[r²SCAN+rVV10] a 2-atom Sb cluster on bare β-Si3N4(0001), lowest flat-lying form (remark: the surface is metastable, as it has a lower form): smallest Sb-Sb separation within the cluster = 2.97 Å, shortest distance to a surface N atom = 2.11 Å, total Bader charge of the cluster = 0.91 e, Hirshfeld net spin population N↑ − N↓ of the cluster = 0.0 μ_B, cluster/support interaction energy with the isolated cluster kept at its adsorbed geometry (positive for attraction) = 5.52 eV
[r²SCAN+rVV10] a 6-atom Sb cluster on bare TiC(100), lowest heaped or upright form: smallest Sb-Sb separation within the cluster = 2.83 Å, shortest distance to a surface C atom = 2.14 Å, total Bader charge of the cluster = 0.57 e, Hirshfeld net spin population N↑ − N↓ of the cluster = 0.0 μ_B, cluster/support interaction energy with the isolated cluster kept at its adsorbed geometry (positive for attraction) = 10.68 eV